crystal	method	remark	result
amorphous Ca68Ti20Fe12 alloy	r2SCAN	a learned potential made the glass	density 2.108 g/cm³; mean coordination 12.1; mean bond length 3.575 Å; formation energy 0.169 eV/atom
a-Ti70N30 (at.%)	r2SCAN	a learned potential made the glass	density 4.724 g/cm³; mean coordination 10.7; mean bond length 2.658 Å; formation energy -1.00 eV/atom
a-(SiO2)0.629(La2O3)0.143(TiO2)0.229	r2SCAN+rVV10	a learned potential made the glass	density 3.701 g/cm³; Young's modulus 72.5 GPa; mean coordination of the cations 4.99; mean bond length 2.010 Å; formation energy -3.24 eV/atom
a-Ge50Te20S30 (at.%)	r2SCAN+rVV10	a learned potential made the glass	density 4.502 g/cm³; Young's modulus 31.5 GPa; mean coordination 2.99; mean bond length 2.504 Å; formation energy -0.0700 eV/atom
a-Ge26Te74	a learned potential	-	density 5.307 g/cm³; number density 28.21 atoms/nm³; mean coordination 2.665
a-(La2O3)0.481(SiO2)0.519	a learned potential	-	density 5.152 g/cm³; number density 65.37 atoms/nm³; mean coordination of the cations 6.098
a-(Al2O3)0.29(SiO2)0.387(MgO)0.323	r2SCAN+rVV10	a learned potential made the glass	density 2.866 g/cm³; Young's modulus 106 GPa; mean coordination of the cations 4.36; mean bond length 1.818 Å; formation energy -3.08 eV/atom
amorphous Mo34W16Ti10B40 alloy	r2SCAN	a learned potential made the glass	density 9.773 g/cm³; mean bond length 2.570 Å; formation energy -0.133 eV/atom
a-Si18Sb26Te42Se14	r2SCAN+rVV10	a learned potential made the glass	density 4.947 g/cm³; Young's modulus 19.7 GPa; mean coordination 2.69; mean bond length 2.654 Å; formation energy -0.0528 eV/atom
a-(Ta2O5)0.695(ZrO2)0.203(TiO2)0.102	r2SCAN+rVV10	a learned potential made the glass	density 6.958 g/cm³; Young's modulus 92.3 GPa; mean coordination of the cations 5.68; mean bond length 1.973 Å; formation energy -3.10 eV/atom
a-B0.5Si0.5O1.065N0.457	r2SCAN+rVV10	a learned potential made the glass	density 2.178 g/cm³; Young's modulus 76.3 GPa; mean coordination of the cations 3.49; mean bond length 1.554 Å; formation energy -2.14 eV/atom
amorphous Ge14Te36S25Se25	r2SCAN+rVV10	a learned potential made the glass	density 4.432 g/cm³; Young's modulus 17.4 GPa; mean coordination 2.36; mean bond length 2.465 Å; formation energy -0.0446 eV/atom
a-(HfO2)0.628(TiO2)0.309(Y2O3)0.064	r2SCAN+rVV10	a learned potential made the glass	density 7.542 g/cm³; Young's modulus 144 GPa; mean coordination of the cations 6.31; mean bond length 2.091 Å; formation energy -3.63 eV/atom
a-Si20Te50S30 (at.%)	r2SCAN+rVV10	a learned potential made the glass	density 3.983 g/cm³; Young's modulus 15.7 GPa; mean coordination 2.48; mean bond length 2.440 Å; formation energy -0.235 eV/atom
amorphous Si oxynitride with 65% N	r2SCAN+rVV10	a learned potential made the glass	density 2.853 g/cm³; Young's modulus 193 GPa; mean coordination of the cations 4.03; mean bond length 1.711 Å; formation energy -1.63 eV/atom
a-As5Te20Se5S70	r2SCAN+rVV10	a learned potential made the glass	density 3.201 g/cm³; Young's modulus 12.4 GPa; mean coordination 2.11; mean bond length 2.282 Å; formation energy 0.106 eV/atom
a-Sb9Te16Se75	r2SCAN+rVV10	a learned potential made the glass	density 4.781 g/cm³; Young's modulus 15.7 GPa; mean bond length 2.521 Å; formation energy 0.0451 eV/atom
a-In11Ag7Te30Se52	r2SCAN+rVV10	a learned potential made the glass	density 5.545 g/cm³; Young's modulus 24.1 GPa; mean coordination 2.90; mean bond length 2.666 Å; formation energy -0.0892 eV/atom
amorphous B32Cu31Zr19Ta18	r2SCAN	a learned potential made the glass	density 9.208 g/cm³; mean coordination 11.2; mean bond length 2.617 Å; formation energy -0.188 eV/atom
amorphous Ti61Bi39 oxide	r2SCAN+rVV10	a learned potential made the glass	density 6.209 g/cm³; Young's modulus 87.1 GPa; mean coordination of the cations 5.71; mean bond length 2.106 Å; formation energy -2.64 eV/atom
a-Ge15Sb25Se60	r2SCAN+rVV10	a learned potential made the glass	density 4.875 g/cm³; Young's modulus 18.6 GPa; mean coordination 2.60; mean bond length 2.539 Å; formation energy -0.187 eV/atom
amorphous Fe83P17 alloy	r2SCAN	a learned potential made the glass	density 7.198 g/cm³; mean coordination 12.4; mean bond length 2.573 Å; formation energy -0.0738 eV/atom
a-Sb60Te19S21	r2SCAN+rVV10	a learned potential made the glass	density 5.539 g/cm³; Young's modulus 26.2 GPa; mean coordination 2.74; mean bond length 2.779 Å; formation energy -0.0147 eV/atom
a-SiO1.455N0.364	a learned potential	-	density 2.425 g/cm³; number density 72.92 atoms/nm³; mean coordination of the cations 3.992
amorphous B64Si19Al17 oxynitride with 50% N	r2SCAN+rVV10	a learned potential made the glass	density 2.345 g/cm³; Young's modulus 103 GPa; mean coordination of the cations 3.36; mean bond length 1.570 Å; formation energy -1.79 eV/atom
a-(SiO2)0.455(MgO)0.409(Al2O3)0.136	r2SCAN+rVV10	a learned potential made the glass	density 2.772 g/cm³; Young's modulus 97.9 GPa; mean coordination of the cations 4.37; mean bond length 1.829 Å; formation energy -3.03 eV/atom
a-Ge5Si5Te45S45	r2SCAN+rVV10	a learned potential made the glass	density 4.147 g/cm³; Young's modulus 17.2 GPa; mean coordination 2.30; mean bond length 2.444 Å; formation energy -0.0482 eV/atom
a-(SiO2)0.876(B2O3)0.067(Al2O3)0.056	r2SCAN+rVV10	a learned potential made the glass	density 2.226 g/cm³; Young's modulus 60.6 GPa; mean coordination of the cations 3.89; mean bond length 1.607 Å; formation energy -2.93 eV/atom
a-(HfO2)0.5(TiO2)0.42(ZrO2)0.08	r2SCAN+rVV10	a learned potential made the glass	density 6.893 g/cm³; Young's modulus 126 GPa; mean coordination of the cations 6.13; mean bond length 2.045 Å; formation energy -3.54 eV/atom
amorphous Sb28Te72	r2SCAN+rVV10	a learned potential made the glass	density 5.867 g/cm³; Young's modulus 19.8 GPa; mean coordination 2.64; mean bond length 2.901 Å; formation energy 0.0332 eV/atom
amorphous Ti62Si24Ta14 oxide	r2SCAN+rVV10	a learned potential made the glass	density 4.085 g/cm³; Young's modulus 107 GPa; mean coordination of the cations 5.09; mean bond length 1.868 Å; formation energy -3.14 eV/atom
a-Hf0.7Sc0.18Al0.12O0.74N0.74	r2SCAN+rVV10	a learned potential made the glass	density 8.455 g/cm³; Young's modulus 162 GPa; mean coordination of the cations 5.59; mean bond length 2.110 Å; formation energy -2.65 eV/atom